1. sodium calcium manganese chloride (Na2CaMnCl6) (space group R3, rhombohedral): HSE06 computed smallest valence-to-conduction band separation at the same k-point 5.96 eV
2. potassium tetrafluoridobromate(III) (space group I4/mcm): GW (G0W0@r2SCAN) computed smallest valence-to-conduction band separation at the same k-point 7.72 eV, QP weight at the VBM 0.81, quasi-particle pole strength at the conduction band bottom 0.83, computed energy gap including spin-orbit interaction 7.66 eV, computed minimum direct band gap with spin-orbit coupling 7.69 eV
3. sodium lithium praseodymium telluride (NaLiPr$_{2}$Te$_{4}$) (space group P2/m): r2SCAN+rVV10 (remark: 4f levels left out) computed smallest valence-to-conduction band separation at the same k-point 1.21 eV, computed energy gap including spin-orbit interaction 0.95 eV, computed minimum direct band gap with spin-orbit coupling 0.95 eV
4. LiPt(SO$_{4}$)$_{2}$ (space group C2/m): HSE06 computed smallest valence-to-conduction band separation at the same k-point 2.63 eV
5. SbClF$_{10}$ (space group Pbcm): r2SCAN+rVV10 computed smallest valence-to-conduction band separation at the same k-point 3.46 eV, computed energy gap including spin-orbit interaction 3.46 eV
6. lithium bismuth platinum oxide (LiBiPt$_{2}$O$_{4}$) (space group P4/nmm): HSE06 computed smallest valence-to-conduction band separation at the same k-point 2.05 eV, computed energy gap including spin-orbit interaction 1.22 eV, computed minimum direct band gap with spin-orbit coupling 1.64 eV
7. lanthanum aluminum phosphide (La$_{2}$AlP$_{3}$) (space group C2/c): HSE06 computed smallest valence-to-conduction band separation at the same k-point 1.31 eV, computed energy gap including spin-orbit interaction 1.06 eV
8. C3H3N3S3 (space group P-1): HSE06 computed smallest valence-to-conduction band separation at the same k-point 3.10 eV, computed energy gap including spin-orbit interaction 3.00 eV
9. potassium vanadium chloride (K$_{6}$V$_{3}$Cl$_{14}$) (space group P3): HSE06 computed smallest valence-to-conduction band separation at the same k-point 1.20 eV
10. C11H9Cl2N3O4 (space group P-1): HSE06 computed smallest valence-to-conduction band separation at the same k-point 2.06 eV, computed energy gap including spin-orbit interaction 2.06 eV
11. AgPdPtO4 (space group Imma): HSE06 computed smallest valence-to-conduction band separation at the same k-point 1.86 eV
12. lanthanum orthochromite (space group Pm$\bar{3}$m): HSE06 computed smallest valence-to-conduction band separation at the same k-point 4.45 eV [observed: LaCrO3 (Pnma): band gap 3.21 eV (powder)]
13. thallium iron chromium oxide (TlFeCr$_{2}$O$_{8}$) (space group C2/m): HSE06 computed smallest valence-to-conduction band separation at the same k-point 2.97 eV, computed energy gap including spin-orbit interaction 2.94 eV
14. strontium silver ruthenium fluoride (SrAg2RuF8) (space group P2/m, monoclinic): HSE06 computed smallest valence-to-conduction band separation at the same k-point 2.26 eV
15. Tl$_{2}$CaGeBr$_{6}$ (space group R3): HSE06 computed smallest valence-to-conduction band separation at the same k-point 3.93 eV, computed energy gap including spin-orbit interaction 3.78 eV, computed minimum direct band gap with spin-orbit coupling 3.78 eV
16. Pa$_{2}$Br$_{8}$F (space group Immm): HSE06 computed smallest valence-to-conduction band separation at the same k-point 0.50 eV
17. Sr$_{3}$P$_{6}$O$_{6}$N$_{8}$ (space group P$\bar{3}$): HSE06 computed smallest valence-to-conduction band separation at the same k-point 6.02 eV, computed energy gap including spin-orbit interaction 6.01 eV
18. BiCm3O7 (space group Cmcm): r²SCAN computed smallest valence-to-conduction band separation at the same k-point 0.68 eV
19. potassium cobalt sulfide (KCo$_{5}$S$_{8}$) (space group C2/m): HSE06 computed smallest valence-to-conduction band separation at the same k-point 1.61 eV, computed energy gap including spin-orbit interaction 1.28 eV
20. Na$_{3}$Np$_{2}$SbTe$_{6}$ (space group C2/m): HSE06 computed smallest valence-to-conduction band separation at the same k-point 1.94 eV
21. sodium niobium oxide (Na$_{5}$NbO$_{5}$) (space group C2/c): HSE06 computed smallest valence-to-conduction band separation at the same k-point 4.18 eV, computed energy gap including spin-orbit interaction 4.18 eV
22. 2H-LiTaS$_{2}$: HSE06 computed smallest valence-to-conduction band separation at the same k-point 2.13 eV, computed energy gap including spin-orbit interaction 1.12 eV, computed minimum direct band gap with spin-orbit coupling 2.03 eV
23. beta-barium metaborate: HSE06 computed smallest valence-to-conduction band separation at the same k-point 6.68 eV, computed energy gap including spin-orbit interaction 6.61 eV [observed: band gap 6.43 eV (β, single crystal, 298 K, direct)]
24. half-Heusler DyNiBi: HSE06 (remark: 4f levels left out) computed smallest valence-to-conduction band separation at the same k-point 1.17 eV